DFT results

compound	space group	case	functional	remark	result	lab value
Zr₄Ir₇Co	#12	-	r²SCAN	-	calculated E_gap 0.00 eV	-
Mn₃InC	#221	ferromagnetic	r²SCAN	-	density of states N(E) averaged over approximately EF ± 0.4 eV 0.608 states/eV per atom; degree of spin polarisation around EF -23.59 %; largest local spin magnetic moment μ_spin 2.617 μB	-
Nb3Mo3Al2	Pmm2	-	PBEsol	-	calculated E_gap 0.00 eV	-
HgLaTe₂	#166	-	LDA	-	density of states N(E) averaged over approximately EF ± 0.2 eV 0.580 states/eV per atom; ⟨vF⟩ 3.786 10⁵ m/s	-
high quartz (silicon dioxide)	-	-2% isotropic strain within the (0001) plane	PBE	-	total energy per atom referenced to zero strain 4.774 meV per atom; average in-plane stress (tensile positive) -2.725 GPa	-
BaPbGe₂O₆	#123	-	SevenNet-0 (machine-learned potential)	without LO-TO splitting	highest phonon wavenumber at q = 0 (without LO–TO splitting) 591 cm-1	-
TaNbS₂Se₂	-	isolated sheet	r²SCAN	-	work function 5.08 eV	-
Ga2CO	P-6m2	on the lattice of Al2CO	LDA	-	average nearest-neighbor distance 1.973 Å; ⟨d⟩ from the Ga site to its 5 NNs 1.989 Å	-
TaMoNbWN₄	#25	+4.5% [100]/[010] shear strain	PBEsol	-	density of states N(E) averaged over approximately EF ± 0.2 eV 0.395 states/eV per atom	-
Mg₃Sn	#221	-	PET-OMAD-S (machine-learned potential)	-	longitudinal acoustic velocity (polycrystalline average) 4.846 km/s; transverse sound velocity vt of the polycrystalline aggregate 2.675 km/s; Debye temperature from elastic constants 317.9 K	-
BaSi₆	#63	-	r2SCAN+D3(BJ)	-	density of states N(E) averaged over approximately EF ± 0.4 eV 0.268 states/eV per atom	-
zinc metatitanate	#221	-	PET-OMat-S (machine-learned potential)	-	average volume per atom 11.4 Å³ per atom	-
NbAgSi₂	#129	-	PET-OMAD-S (machine-learned potential)	-	lowest zone-centre optic mode frequency (negative when imaginary) 32.89 cm-1	-
MgCdZn₂S₄	#156	-	SevenNet-0 (machine-learned potential)	-	lowest zone-centre optic mode frequency (negative when imaginary) 45.78 cm-1	-
SnSSe	#164	-	PBE+D3(BJ)	-	lattice constant a 3.754 Å; lattice parameter c 11.80 Å; mass per unit volume 5.297 g/cm^3; average nearest-neighbor distance 2.657 Å	a = 3.716 Å (CdI2 type (C6))
alpha-cristobalite-like CO2	P41212	-1.2% biaxial strain in the (001) plane	HSE06@PBE	-	calculated lowest direct band-gap energy E_dir 9.219 eV	-